First-principles data

r²SCAN gives a neutral vacancy on the O sublattice (site 1 of 3) in ordered Ge₀.₇₅Si₀.₂₅O₂ (No. 71) (36-atom cell) an average outward displacement of the defect's nearest neighbors of -0.052 angstrom and a maximum host-atom displacement Δr_max of 0.159 angstrom.